crystal	symmetry	case	method	remark	result	measured
Mo2VHfN2	Amm2	in the unit cell of TiVMo2N2	DFT-HSE06	-	calculated energy band gap 0.00 eV	-
Ca3HfZrO7	I4mm	-	evGW0@r²SCAN	-	calculated energy band gap 5.23 eV	-
ZnMgPbSe3	P3m1	in the unit cell of PbCdZnSe3	TASK	-	calculated direct gap Eg,dir 2.557 eV	-
GaTi6Si	P-6m2	-	DFT (LDA)	-	atomic volume 14.9 Å3/atom	-
Bi5SiS4	I4/m	-	DFT-r2SCAN	-	atomic volume 26.5 Å3/atom	-
CdZnNi2Mg4Ba2	P4mm	-	PET-OMat-S (machine-learned potential)	-	atomic volume 24.9 Å3/atom	-
Ag6Ni	R-3m	-	PET-OMat-S (machine-learned potential)	-	atomic volume 16.8 Å3/atom	-
Mn6Co7	R-3m	-	DFT-r2SCAN	-	magnetization M 2.32 μB per atom	-
InAuPdZr	F-43m	-	PBEsol+DMFT	-	maximum long-time d-shell magnetic moment in the paramagnetic phase 0.000 μ_B; largest instantaneous d-shell magnetic moment 0.715 μ_B; effective mass enhancement 1.006	-
Al4Pd5Mg	P4/mmm	-	DFT-HSE06	-	atomic volume 14.6 Å3/atom	-
thiourea (thiocarbamide) phase VI	-	at p = 4 GPa	r²SCAN+D3(BJ)-ATM	-	atomic volume 8.8 Å3/atom	-
Ni4CrZrTe6	Pm	-	rev-vdW-DF2	-	E_form -0.34 eV atom⁻¹	-
Ru5PdGe3	Amm2	-	DFT (LDA)	-	atomic volume 13.9 Å3/atom	-
Al5Cu2Ni2Rh	P4mm	ε_biax = -1% in the (001) plane	DFT-r2SCAN	-	atomic volume 12.4 Å3/atom	-
C7H13ClN2O5	P21/c	applied [001]–[010] shear of +1.2%	rVV10	doubtful: the cell may not be fully relaxed	maximum first-shell bond length around carbon 1.160 Å	-
Bi2CdS4	R-3m	-	SCAN0	-	calculated energy band gap 2.47 eV	-
elemental nitrogen	C2221	at p = 0.5 GPa	r²SCAN+D4	-	median photon energy hν for optical transitions 12.10 eV	-
ZnCoRhTa	F-43m	-	rMS-RPBEl	-	atomic volume 13.9 Å3/atom	-
MoVNb3C5	Cm	-	DFT-r2SCAN	-	mean distance between the niobium site and the 6 closest atoms 2.210 Å	-
GaVO4	Cmcm	-	PET-OMat-S+D3(BJ) (machine-learned potential)	-	atomic volume 11.8 Å3/atom	-
In4B2As5Sb	P3m1	-	DFT-r2SCAN	-	shear modulus (VRH average) 26.02 GPa; aggregate Young's modulus Y (VRH) 68.56 GPa; single-crystal elastic constant C11 86.96 GPa; single-crystal elastic constant C12 48.45 GPa; single-crystal elastic constant C13 37.41 GPa; single-crystal elastic constant C33 154.2 GPa	-
Nb4C5	I4/m	-	DFT-r2SCAN	-	density of electronic states g(E) within roughly 0.2 eV on either side of the Fermi level 0.378 states/eV per atom	-
xenon	Fm-3m	-	DSH	-	calculated energy band gap 10.21 eV	Xe (solid): band gap = 9.3 eV (solid, at zero pressure)
C5N4	R3c	ε_biax = +3% in the (11-20) plane	rev-vdW-DF2	-	median photon energy hν for optical transitions 7.926 eV; strain energy 1.221 meV/atom; ⟨σ∥⟩ (tension positive) 0.650 GPa	-
Ca2OF2	P-3m1	-	DFT-PBEsol	-	total (electronic + ionic) dielectric constant 11.3	-
Cu4IrNb	F-43m	-	PET-OMat-S (machine-learned potential)	-	min. optical phonon freq. at Γ (imag. as negative) 101.2 1/cm	-
BiPt6Sc	P4/mmm	-	SevenNet-l3i5 (machine-learned potential)	-	E_form -0.55 eV atom⁻¹	-
oxygen	I4/mmm	at p = 4 GPa	r²SCAN+D3(BJ)	doubtful	mean nearest-neighbor separation 1.218 Å; shortest O–neighbor distance in the first coordination shell 1.218 Å; maximum first-shell bond length around oxygen 1.218 Å	-
Mo2WPt6Cu3	Cmmm	+1% biaxial strain in the (001) plane	DFT-HSE06	-	calculated energy band gap 0.00 eV	-
Zr2N2Te	Immm	-	DFT-PBEsol	without LO-TO splitting	highest-frequency Γ mode without LO–TO splitting 622 1/cm	-
Pd3Al2Sn3	R-3m	-	DFT-r2SCAN	-	atomic volume 18.6 Å3/atom	-
Sn3Ti2S4Se6	P3m1	-	r²SCAN+D3(BJ)	-	theoretical density 4.994 g cm⁻³; mean nearest-neighbor separation 2.587 Å; unit cell dimension a 3.667 Å; lattice constant c 30.10 Å; mean distance between the titanium site and the 6 closest atoms 2.529 Å	-